DFT results

Crystal; System; Method; d_min(As_ads-Zn_surf) [Å]; Largest change in As-H bond length on adsorption [Å]
AsH3 adsorption on clean P6_3mc ZnO(10-10); coverage 0.75 per nm², intact; r2SCAN+rVV10; 2.50; -0.019